Computed values

electron-attachment-induced dissociation of gaseous PtCl into Pt⁻ and a neutral chlorine atom by r2SCAN-D4//ωB97X-D3(BJ) (remark: not checked against measurements) -> thermodynamic threshold energy at 0 K 1.32 eV
the gas-phase reaction WCl5 + cyclo[OSiH2OSiH2OSiH2] → W(OSiH2OSiH2OSiH2Cl)Cl4, second reactant: a molecular model of a siloxane ring of three Si; surface modeled: silica by ωB97M-V//ωB97X-D3(BJ) -> κ_Eck at 100 °C for the highest-lying TS 1, κ_Eck at 200 °C for the highest-lying TS 1, κ_Eck at 300 °C for the highest-lying TS 1, κ_Eck at 400 °C for the highest-lying TS 1
δ-Pd2Al3 (space group P-3m1) by LAK (remark: not checked against measurements) -> combined area of the spin-up and spin-down Fermi surfaces 20.6 Å⁻², Fermi velocity averaged over the Fermi surface 10.6 ×10⁵ m/s, N(E_F) 0.213 states/(eV atom)
gas-phase dissociative ionization e⁻ + Me2SO → CH3SO⁺ + CH3 + 2 e⁻, parent molecule: dimethyl sulfoxide by PBE0-D3(BJ)//ωB97X-D3(BJ) (remark: not checked against measurements) -> thermodynamic threshold energy at 0 K 11.31 eV
H2 adsorbed on Si-terminated tetragonal MoSi2(112) precovered with 16.9 Si per nm², 1.24 nm² cell by optB88-vdW//rev-vdW-DF2 (remark: the same calculation in rev-vdW-DF2 missed its lab check on clean surfaces; the surface itself rearranges; the layer rearranges into a lower form than its reference; the layer has a lower arrangement that the search missed) -> ΔE_ads (negative for stable adsorption) -0.10 eV, E_ads − E_ads(clean surface), positive if weaker -0.02 eV
wurtzite GaN with Li on 8.33% of the cation sites and Ta on 8.33% of the cation sites, stress-free, one quasi-random Ga40Li4Ta4N48 cell by HSE06 (remark: not checked against measurements) -> unit-cell dimension a 3.226 Å, cell length c 5.176 Å
pristine Mo(110), C atom (in CO; bonded to O, and to 3 Mo of the surface; one of 2 alike) of the adsorbed product of the step W(CO)5* → W(CO)4* + CO* (earlier: W(CO)6 dissociates at its bond to CO), coverage 0.89 per nm² by PBEsol ΔSCF on r2SCAN+rVV10 geometries (remark: its lab check passed, but had no case like this; the product may have lower forms) -> C 1s binding energy (referenced to the Fermi level, calibrated to one measured line) 284.94 eV
transfer of one fluorine atom from adsorbed MoNF4 to the Mo/N-terminated β-Mo2N(001) surface to leave adsorbed MoNF3 by RPBE//rev-vdW-DF2 (remark: the barrier may be too low, as DFT didn't follow the whole path) -> transition-state energy relative to the adsorbed reactant 0.24 eV
4H-SiC:Sb (P63mc, [Sb] = 3.0×10²¹ cm⁻³, 6.25% of Si sites), periodic array of neutral dopants, site beside 4 C (quasi-cubic), at the undoped r2SCAN lattice, site symmetry 3m, no spin-orbit coupling by TASK on r2SCAN geometries (remark: the same calculation in HSE06 missed its lab check; another form is close in energy, and other methods may prefer it) -> calculated band-gap change ΔE_g for jellium electron doping of the pure host to the same carrier concentration -0.077 eV, optical effective mass for the same electron doping modelled by a uniform neutralising background instead of dopants 0.489 m₀, unscreened ħω_p (undoped host, same electron count, jellium background) 2.92 eV
the second transition state in the aqueous cleavage of the Ge-O bond of Ge(OH)F2-OGe(OH)3 (a cluster model of GeO2) by water, 3 further explicit waters, in pure water, associative path; at this point: Ge-O forms by ωB97M-V/SMD//B3LYP-D4 -> WBI of the Ge–O bond to the leaving group 0.71, IAO-derived charge of the germanium center 1.82 e, intrinsic atomic orbital (IAO) charge of the departing oxygen -0.94 e, Wiberg bond index of the forming Ge–O bond 0.04
gas-phase dissociation GaMe2(SH)⁺ → GaMe(SH)⁺ + CH3 by ωB97M-V//ωB97X-D3(BJ) (remark: not checked against measurements) -> energy of dissociation at 0 K 0.83 eV
Nb/N co-doped SrHfO3 perovskite (1 Nb replacing Hf and 1 N replacing O per 8 f.u.), lowest arrangement found, stress-free, space group P1, pseudocubic axes a ≤ b ≤ c by LDA (remark: the same calculation in r2SCAN+rVV10 missed its lab check; the cell is polar, so this may be a frozen ferroelectric's response) -> soft-mode frequency along the a axis 185 cm⁻¹, soft-mode frequency along the b axis 193 cm⁻¹, soft-mode frequency ω_s in the c direction 193 cm⁻¹, fraction of the a-axis ionic permittivity due to the soft mode 0.24, ratio of the soft-mode dielectric strength to the ionic permittivity along b 0.23, fractional soft-mode contribution to ε_ion along c 0.09
gas-phase dissociative ionization e⁻ + Au(CNMe) → Au + CNMe⁺ + 2 e⁻, CNMe: methyl isocyanide by CCSD(T)//ωB97X-D3(BJ) (remark: not checked against measurements) -> thermodynamic threshold energy at 0 K 12.23 eV
4-cation-layer CeO2(110) slab (fluorite, Fm-3m) in vacuum, bare by r2SCAN+rVV10 (remark: the same calculation in HSE06 missed its lab check; the k-mesh can miss a band edge) -> mean bulk-based ionization potential (IP) of the top and bottom surfaces 5.54 eV
SiH2CH3 adsorbed on Si-terminated ZrSi2(021) (axes c < a < b) by optB88-vdW//rev-vdW-DF2 (remark: the same calculation in rev-vdW-DF2 missed its lab check) -> E_form (ref. CH4(g), SiH4(g), H2(g)) -0.97 eV
(0001) surface of β-Si3N4 with 6.0 OH and 6.0 NH groups per square nanometre, (dimethylamino)trimethylsilane adsorbed, 1.50 nm² cell by optB88-vdW//r2SCAN+rVV10 (remark: not checked against measurements; the slab has a lower form) -> molecular adsorption energy (negative if bound) -1.10 eV
rock-salt ZrN(001) / hcp Ru(0001) junction, listed from the bottom up, matched at 3:5 surface cells, strained by up to 1.1%, each crystal's close-packed rows turned from the last one's by 14° by r2SCAN (remark: an idealized interface) -> areal net Bader charge density of the lower ZrN slab 2.9 e/nm², Bader charge per area on the upper Ru (positive = electron loss) -2.9 e/nm²
bare TiN(100) vs. a-SiO2, σ(OH) = 4.1 nm⁻², initial uptake of tricarbonyl(trimethylenemethane)ruthenium after the inhibitor 3-hexyne (100 Pa; a full layer wherever it stays), precursor at 10 Pa by transition-state theory on rev-vdW-DF2//r2SCAN+rVV10 (no better than guessing on published processes) (remark: this method missed its lab check on sticking probabilities; first steps on ideal surfaces, not a film's selectivity; one patch of a glass that a learned potential made; the limits are for a further step that takes 1 s or no time; the reference surface relaxed to a lower form; the slab has a lower form; this approach missed its lab check on selectivity; uptake on TiN(100) is rough) -> lower limit of log10 of the uptake rate on TiN(100) over that on SiO2 at 150 °C 2.6, lower limit of log10 of the uptake rate on TiN(100) over that on SiO2 at 250 °C -0.4, lower limit of log10 of the uptake rate on TiN(100) over that on SiO2 at 350 °C -15.7, log10 of the TiN(100)/SiO2 uptake rate ratio, upper limit, at 150 °C 7.3, log10 of the TiN(100)/SiO2 uptake rate ratio, upper limit, at 250 °C 7.9, log10 of the TiN(100)/SiO2 uptake rate ratio, upper limit, at 350 °C -6.5
gas-phase dissociative ionization e⁻ + SiH2(NsBu2) → SiH(NsBu2) + H⁺ + 2 e⁻ by ωB97M-V//ωB97X-D3(BJ) (remark: not checked against measurements) -> thermodynamic threshold energy at 0 K 15.49 eV
initially clean RuAl(110) after adsorption of 4.0 F atoms per nm², reaction F(g) → F(surface), 1.00 nm² cell by r2SCAN+rVV10 (remark: this method missed its lab check; a rebuilt layer, which a real surface needn't reach; r2SCAN+rVV10's magnetism here may be an artefact) -> integral reaction energy at this coverage, averaged from zero coverage -4.84 eV
wet-etch step in which aqueous OH⁻ breaks the Si-O bond of the SiGe oxide model SiF3-OGe(OH)3, 3 further explicit waters, etchant at 1 mol/L, associative path by ωB97M-V/SMD//B3LYP-D4 (remark: this method missed its lab check) -> E_el(INT3, adduct) − E_el(separated reactants) -134.6 kJ/mol, electronic energy ΔE of the product complex referenced to the free reactants -171.7 kJ/mol
Si(100)-(2×1), with one H on each dimer atom, C atom (in C5H13O2Si; bonded to 3 H and O; one of 2 alike) of the adsorbed product of the step Si-H* + Si(nPr)(OMe)3 → Si-Si(nPr)(OMe)2* + MeOH, coverage 0.85 per nm² by r2SCAN ΔSCF on r2SCAN+rVV10 geometries (remark: its lab check passed, but had no case like this; the product may have lower forms) -> carbon 1s ionisation energy referred to the adsorbate-free surface's vacuum level after calibration against a single measured line 290.91 eV
stepwise complex formation [RhCl4(H2O)2]⁻ + Cl⁻ ⇌ [RhCl5(H2O)]²⁻ + H2O in water by DLPNO-CCSD(T)/CBS//B3LYP-D4 plus ωB97M-V/SMD solvation with no outer waters (remark: the same calculation in ωB97M-V/SMD missed its lab check; the method's mean absolute error on like measurements is 9.5 log units) -> binding constant expressed as log10 K at 25 °C 3.6
sapphire (aluminum oxide), C substituting for Al adjacent to interstitial H, charge +1, spin 1/2, about C1 symmetry, nucleus: C with 3 O at 1.38 to 1.40 Å, part of the defect and with the most spin by DD-PBE0 on HSE06 geometries (remark: this charge is never the stable one) -> isotropic ¹³C hyperfine coupling constant 433 MHz, b(¹³C) (where A∥ = a + 2b) 79.6 MHz, local spin population from Voronoi analysis 0.679 electrons